Calculated properties

## Re5Si (Cmmm), on the lattice of Re5Ga
DFT-PBEsol results
mean distance to the closest neighbouring atom: 2.680 Å
average Si-site bond length (12 nearest neighbors): 2.749 Å

## SnY4S7 (P-3m1)
vdW-DF-cx results
enthalpy of formation: -2.0 eV atom⁻¹

## Sc2Ni6B (Fm-3m), under uniaxial strain of +2.4% in the [110] direction
PET-OMat-S (machine-learned potential) results
cell volume per atom: 12 Å^3/atom

## Ba6SnO8 (Fm-3m), (001)-plane biaxial strain: +1.5%
DFT-PBEsol results
remark: doubtful: two programs disagree under PBEsol
strain-induced change in total energy: 4.064 meV/atom